First-principles data

compound; symmetry; case; functional; remark; result; lab value
BiAg2S3(-121) slab; No. 2; S (out of 3 S) termination above 3 S; r2SCAN meta-GGA; -; electron work function 5.21 eV; -
Cd2SeS; No. 156; S_Cd, on the 1b lattice site, (x, y, z) = (1/3, 2/3, 0.48); r2SCAN+rVV10 with HSE06 band edges; -; "0–0 transition energy for hole capture starting from charge state -1 1.12 eV; Franck–Condon shift for hole capture at charge -1 0.62 eV; emission peak energy for radiative hole capture in charge state -1 0.50 eV; photoluminescence linewidth at 300 K for recombination of a valence-band hole with the defect in charge state -1 0.43 eV"; -
SrAl2Br8; P2/c; -; r2SCAN+rVV10; -; formation enthalpy -1.59 eV atom⁻¹; -
FeNa4O4(001) slab; No. 2; Na termination above O; r2SCAN+U; -; direction-averaged surface stress (tensile positive) -0.8 N/m; -
ZrMo2O8; P-31c; -; r2SCAN+rVV10; -; "E_exf 31.2 meV/Å²; E_exf 84 meV per atom; single-layer ionization energy (IE) 9.28 eV; monolayer electron affinity 5.35 eV; monolayer thickness t (top to bottom atomic plane) 6.90 Å"; -
PtBaO3(21-30) slab; No. 186; O termination above O, Ba and O, from the bulk band edges; r2SCAN meta-GGA; -; IP 4.93 eV; -
sapphire (Al2O3); -; (C_Al–O_i) defect complex; r2SCAN meta-GGA; -; "Eb (C_Al• + O_i• -> (C_Al-O_i)••, > 0 is attractive) 1.24 eV; Eb (C_Al• + O_i× -> (C_Al-O_i)•, > 0 is attractive) 0.93 eV; Eb (C_Al• + O_i′′ -> (C_Al-O_i)′, > 0 is attractive) 3.62 eV; Eb (C_Al′ + O_i′′ -> (C_Al-O_i)′′′, > 0 is attractive) 2.46 eV"; -
AgSrAsO4; No. 63; V_Ag, in equilibrium with the host's decomposition products; r2SCAN with HSE06 band edges; further charges may be stable; "energy of formation for net charge 0 with the electron chemical potential at the VBM 0.70 eV; energy of formation for net charge -1 with the electron chemical potential at the VBM 1.86 eV"; -
alpha-quartz SiO2; No. 154; (Al_Si–B_Si) defect complex; PBE0; -; "Eb (Al_Si′ + B_Si× -> (Al_Si-B_Si)′, > 0 is attractive) 0.61 eV; Eb (Al_Si′ + B_Si′ -> (Al_Si-B_Si)′′, > 0 is attractive) -1.12 eV"; -
stannite-type SnZnCu2S4(110) slab; -; Cu2S2 termination above ZnSnS2, from the bulk band edges; r2SCAN meta-GGA; -; IP 5.69 eV; SnZnCu2S4 (I-4): ionisation energy 5.28 eV (single crystal, XPS)
CaTiTeO6; P312; Li on Ca's site, in the growth that favours it most; r2SCAN with HSE06 band edges; -; ΔHf (EF = E_VBM + Eg/2) 1.74 eV; -
hexagonal La2O3; No. 164; vacancy-mediated N diffusion on the O sublattice, q = +1; r2SCAN meta-GGA; -; "2D migration barrier in the (0 0 1) plane 0.72 eV; highest saddle-point energy for solute jumps 0.65 eV; migration barrier ΔEm in all three dimensions (upper limit) 0.88 eV"; -
alpha-MgH2(110) slab; -; H termination above Mg2H2, from the bulk band edges; r2SCAN meta-GGA; -; EA 2.50 eV; -
SrKPO4(001) slab; No. 62; Sr termination above 2 O, from the bulk band edges; r2SCAN meta-GGA; -; IP 4.90 eV; -
Ni2CaP2(001) slab; No. 139; half a plane of Ca termination above P; r2SCAN meta-GGA; -; direction-averaged surface stress (tensile positive) 1.6 N/m; -
luzonite AlGa3As4; -; Ga_Al, growth conditions most conducive to defect formation; r2SCAN with HSE06 band edges; -; ΔHf (EF = E_VBM + Eg/2) -0.03 eV; -
HoNa3Cl6(001) slab; No. 14; NaCl termination above Cl, from the bulk band edges; r2SCAN+rVV10; 4f levels left out; IP 7.54 eV; -
Al2Mg2Se5; No. 164; Se_Al; HSE06 hybrid DFT; -; "ε(−/3−) − Ev 1.61 eV; Ec − ε(−/3−) 0.52 eV"; -
C16H12Ag2N8; No. 2; V_C×, 2i site at (0.43, 0.39, 0.61), C-rich conditions; r2SCAN+rVV10; -; E_form 0.25 eV; -
omega-Zr(10-10) slab; -; Zr termination above Zr; r2SCAN meta-GGA; -; "mean E_surf 2.05 J/m^2; average of the principal surface stresses (mean of both faces, tension positive) 1.4 N/m"; Zr (α (hcp), P63/mmc): mean surface energy 1.9 J/m²
Ag3BO3; No. 167; Ni_Ag; DD-RSH-CAM; further charges may be stable; "ε(+/0) − Ev 2.64 eV; Ec − ε(+/0) 0.29 eV"; -
β-Si3N4; -; (Mg_Si–Mg_Si) defect complex; r2SCAN meta-GGA; "the host may rearrange around Mg_Si–Mg_Si(0); the host may rearrange around Mg_Si–Mg_Si(-1)"; ε(0/−) − Ev 0.61 eV; -
wurtzite BeO; -; V_O; PBE0; "some electrons of v_O(-4) may be the host's own; v_O(-4) has rearranged away from the named sites; v_O(-4) may not be converged; the host may rearrange around v_O(-4)"; metastable ε(3−/4−) − Ev 9.13 eV; -
ZrS3; No. 63; As_S, 8g site at (0.2, 0.91, 0.25); HSE06 hybrid DFT; -; "ε(0/−) − Ev 1.23 eV; Ec − ε(0/−) 0.60 eV"; -
TlPdLa(11-21) slab; No. 189; half a plane of PdTl termination above La and, on the other side, half a plane of PdTl termination above 2 Pd; r2SCAN meta-GGA; -; "mean E_surf 0.94 J/m^2; average of the principal surface stresses (mean of both faces, tension positive) 0.9 N/m"; -
cerussite (PbCO3); No. 62; Bi_Pb, growth conditions most conducive to defect formation; r2SCAN with HSE06 band edges; further charges may be stable; "energy of formation for net charge +1 with the electron chemical potential at the VBM -2.41 eV; energy of formation for net charge 0 with the electron chemical potential at the VBM 1.01 eV; energy of formation for net charge -1 with the electron chemical potential at the VBM 4.97 eV"; -
Mg2ZnSeS2; Cmc21; Mg vacancy; r2SCAN with HSE06 band edges; -; "ε(−/2−) − Ev 1.98 eV; Ec − ε(−/2−) 1.83 eV"; -
Sn2Na3ClF6; No. 167; H_i; r2SCAN with HSE06 band edges; -; "ε(+/0) − Ev 2.42 eV; Ec − ε(+/0) 1.81 eV; ε(0/−) − Ev 2.56 eV; Ec − ε(0/−) 1.67 eV"; -
Ti2In0.75Ga0.25N; No. 194; random mixed crystal; r2SCAN meta-GGA; -; "average nearest-neighbor distance d(Ti–In) 2.94 Å; average nearest-neighbor distance d(Ti–Ga) 2.90 Å; average In–In nearest-neighbor distance 3.06 Å; average nearest-neighbor distance d(In–Ga) 3.03 Å; average Ga–Ga nearest-neighbor distance 2.99 Å"; -
Rh0.267Co0.733Ga; No. 221; random mixed crystal; r2SCAN meta-GGA; -; "enthalpy of mixing 12.3 meV per atom; interaction parameter Ω 0.126 eV per shared site; ρ 9.52 g/cm^3; (V − V_Vegard)/V_Vegard 0.9 %"; -
YSc3B4O12(1-12) slab; No. 2; 3 O termination above O, from the bulk band edges; HSE06 hybrid DFT; -; EA 1.86 eV; -
Hf2RhIrAs2; Pm; Te on As's site, site 1b at 0.12 0.5 0.88, in the growth that favours it most; r2SCAN with HSE06 band edges; -; "energy of formation for net charge +1 with the electron chemical potential at the VBM -0.02 eV; energy of formation for net charge 0 with the electron chemical potential at the VBM 0.54 eV"; -